Calculated properties

Task: estimate the PET-MAD-S 1.6 (machine-learned potential) result for La2C2N4ClF (space group Pm) (remark: doubtful: the cell and its end members may not have kept one structure).
Answer: formation energy referenced to the P21/m phases of LaCN2F and LaCN2Cl 38.17 meV atom⁻¹